DFT results

HSE06 on r²SCAN geometries predicts that a Ga atom (bonded to 4 O at 1.78 to 1.94 Å) in InGaZnO<sub>4</sub> in the amorphous phase (pristine, quenched model 1) (remark: such values missed their lab check; a learned potential made the glass) has a nuclear quadrupole coupling constant C_Q of ⁷¹Ga of 25.6 MHz.